DFT results

According to HSE06, a Si dangling bond (backed by three N) with added H near the interface of SiO2 on Si3N4 (a-Si3N4 side of interface 1, d = 2.0 Å) (remark: one site in one model; a lower structure may be missing; not checked against measurements) has a binding energy (positive if bound) relative to a free H atom (charge 0 before and after) of 4.10 eV, a binding energy (positive if bound) relative to a free H atom (Fermi level at the VBM of amorphous Si3N4) of 2.99 eV, a binding energy (positive if bound) relative to a free H atom (Fermi level at mid-gap of amorphous Si3N4) of 4.10 eV and a binding energy (positive if bound) relative to a free H atom (Fermi level at the CBM of amorphous Si3N4) of 2.44 eV.
At the HISS level, Au_Si in diamond cubic elemental silicon (total spin moment of 2 μB in the +1 charge state and 1 μB in the 0 charge state) (remark: the spin is unsure) shows a mass-weighted displacement ΔQ between the charge states (+1/0) of 3.90 amu^½ Å and a largest displacement of an atom between the charge states (+1/0) of 0.25 Å.
According to r2SCAN+rVV10, wurtzite GaN alloyed with Zn and Hf at 16.7% and 16.7% of the cation sites, respectively ((0001) film, εxx = εyy = +2%, single SQS cell (Ga32Zn8Hf8N48), single ferroelectric domain) has a clamped-ion piezoelectric constant e33 of -0.80 C/m², an internal-strain part of the piezoelectric constant e33 of 3.04 C/m² and a clamped-ion elastic constant C33 of 382 GPa.
According to LDA, antipolar orthorhombic HfO2 (Pbca) with 6.25 cat.% Al, 6.25 cat.% Sc and charge-compensating oxygen vacancies (3.12% of O sites) (fully relaxed, single Hf28Al2Sc2O62 SQS) (remark: not checked against measurements) has an energy relative to the polar Pca21 phase of -7.1 meV per formula unit.
According to a collision-limit estimate on r2SCAN-D4//PBE0-D3(BJ), the gas-phase reaction CH2Br2 → CHBr2 + H (remark: not checked against measurements) has a log10 of an upper bound on the high-pressure rate constant in s⁻¹ (200 °C) of -25.1, a log10 of an upper bound on the high-pressure rate constant in s⁻¹ (300 °C) of -17.7 and a log10 of an upper bound on the high-pressure rate constant in s⁻¹ (400 °C) of -12.4.
According to HISS, an O vacancy with 2 N in place of 2 O beside it near the interface of amorphous SiO2 on amorphous InGaZnO4 (1.3 Å into the amorphous InGaZnO4 from interface 1) (remark: one site in one model; the defect moves or rebonds away from this site; includes a wider rearrangement of the stack; an unsure charge correction; the same calculation in HSE06 missed its lab check) has a transition level above valence band of amorphous InGaZnO4 (+3/+2) of 1.94 eV.
At the PBE0-D3(BJ)//ωB97X-D3(BJ) level, electron-impact cracking of ScFCl2 gas to ScCl2⁺ + F + 2e⁻ (remark: not checked against measurements) shows a thermochemical threshold energy at 0 K of 13.70 eV.
At the scalar-relativistic r2SCAN level, an isolated neutral Y–Xe atom pair (lowest-energy spin-unrestricted solution found) shows an expectation value of S² (1.4 Å apart) of 3.76, an expectation value of S² (1.5 Å apart) of 3.76, an expectation value of S² (1.6 Å apart) of 0.76, an expectation value of S² (1.8 Å apart) of 0.76, an expectation value of S² (2 Å apart) of 0.77 and an expectation value of S² (2.2 Å apart) of 1.22.